HfMnP (Pnma) by PBE -> anisotropy field μ_0H_K calculated self-consistently with PBE 0.70 T, hardness parameter κ (PBE, self-consistent) 0.79, self-consistent PBE upper bound on the magnetic energy product 55 kJ/m³, spontaneous magnetization μ_0M_s in GGA-PBE 0.53 T